First-principles data

SevenNet-0 (machine-learned potential) predicts that the neutral V_Sn defect in SnPtO4 (tin platinum oxide) [P2/m, no. 10] (24-atom cell, from the pure elements) (remark: doubtful) has a formation energy of 7.7 eV.
PBEsol gives the neutral Ga_S defect in BaCu2GaS4 (barium copper gallium sulfide) [I-42m, no. 121] (32-atom cell, from the pure elements) a formation energy of 1.7 eV.
HSE06 gives the neutral V_Ge defect (next to 2 Ge and 2 Sn) in SnGe3 (tin germanide) [I-42d, no. 122] (32-atom cell, Ge-rich) (remark: doubtful: it includes the strain energy of another functional's geometry) a formation energy of 2.5 eV.
r2SCAN predicts that the neutral Zr_Ti defect (site 3 of 3) in ZrTiN2 (zirconium titanium nitride) [P4mm, no. 99] (48-atom cell, from the pure elements) has a formation energy of -0.1 eV.
r²SCAN+D3(BJ) gives the neutral Se_Cl defect in SbSeCl [P2_1/m, no. 11] (24-atom cell, from the pure elements) (remark: doubtful: it relaxed to a cell whose proportions differ from the given one's by over 8%) a formation energy of 1.6 eV.
PBEsol gives a neutral Te vacancy (3-fold site) in Cs2CaCd2Te4 [C2/m] (36-atom cell, from the pure elements) (remark: doubtful: it relaxed to a cell whose proportions differ from the given one's by over 8%) a formation energy of 2.1 eV.
LDA gives the neutral V_F defect in LiBrF4 [I-4, no. 82] (48-atom cell, from the pure elements) (remark: doubtful: it includes the strain energy of another functional's geometry) a formation energy of 2.9 eV.
r2SCAN gives a neutral Al vacancy (next to 9 Al, 1 Ru and 2 Y) in YRuAl11 [P-1] (26-atom cell, from the pure elements) a formation energy of 0.6 eV.
HSE06 predicts that a neutral Ge vacancy in Mg2RhAl4Ge2 [C2/m] (36-atom cell, from the pure elements) (remark: doubtful: it includes the strain energy of another functional's geometry) has a formation energy of 1.8 eV.
LDA predicts that the neutral O_i defect in HfTi2SnS8 (hafnium titanium tin sulfide) [P3m1, no. 156] (36-atom cell, from the pure elements) (remark: doubtful: it includes the strain energy of another functional's geometry) has a formation energy of -1.8 eV.
HSE06 predicts that a neutral Mg-on-Ca antisite in Ca4MgAg3 [P4/mmm] (32-atom cell, from the pure elements) (remark: doubtful: it includes the strain energy of another functional's geometry) has a formation energy of 0.1 eV.
AM05 predicts that the neutral V_Al defect (next to 10 Al and 2 Cr) in Cr-Al compound CrAl7 [Fm-3m, no. 225] (32-atom cell, Al-rich) (remark: doubtful: it includes the strain energy of another functional's geometry) has a formation energy of 1.2 eV.